According to HSE06 with spin–orbit coupling, ZnO/Mg0.125Zn0.875O on GaN(0001) has a conduction band offset of Mg0.125Zn0.875O with respect to ZnO of 0.167 eV, a theoretical band gap Eg of ZnO of 2.46 eV and a theoretical band gap Eg of Mg0.125Zn0.875O of 2.73 eV.
According to r2SCAN+rVV10 with HSE06 band edges, a monoclinic CaGa4O7(20-1)/hexagonal WSe2(0001) junction has a valence band offset of CaGa4O7 with respect to WSe2 of -1.84 eV and a conduction band offset of CaGa4O7 with respect to WSe2 of 1.23 eV.
According to r2SCAN+rVV10, the (100) surface of BaSnS3 (space group P21/c) has a surface formation energy of 0.34 J/m2.
According to r2SCAN+rVV10, a bct In(101)/hexagonal Co(0001) stack has an ideal work of separation (W_sep) of 2.38 J/m2, a shortest nearest-neighbour distance across the interface of 2.59 Å and an interfacial contact potential of -1.07 eV.
According to r2SCAN+rVV10, a monoclinic YNbO4(22-1)/trigonal SrMg2As2(0001) stack has an ideal work of separation (W_sep) of 0.934 J/m2, a shortest nearest-neighbour distance across the interface of 1.89 Å and a dipole-induced potential shift at the interface of 0.180 eV.
At the r2SCAN+rVV10 with HSE06 band edges level, a cubic Co3O4(110)/tetragonal BaTiO3(110) junction, fit 2 shows a valence band offset of Co3O4 with respect to BaTiO3 of 0.885 eV and a conduction band offset of Co3O4 with respect to BaTiO3 of 0.802 eV.
At the r2SCAN+rVV10 with HSE06 band edges level, the cubic YSe(100)/trigonal CaCd2P2(10-11) interface (remark: this method failed a lab check: a barrier's change between two metals on one substrate) shows an electron Schottky barrier of 0.101 eV and a hole Schottky barrier of 1.52 eV.
At the r2SCAN+rVV10 level, a trigonal Ta2C(01-11)/fcc Cu(100) stack, fit 3 shows an ideal work of separation (W_sep) of 3.38 J/m2, a shortest nearest-neighbour distance across the interface of 2.02 Å and an interfacial contact potential of -0.0719 eV.